| crystal | symmetry | system | method | remark | maximum zone-center phonon frequency (no LO-TO splitting) [cm⁻¹] |
|---|---|---|---|---|---|
| cubic perovskite CaMoO3 | Pm-3m | - | DFT (r2SCAN) | without LO-TO splitting | 682 |
| GeBiSbTe4 | - | 2D form | DFT-LDA | without LO-TO splitting | 175 |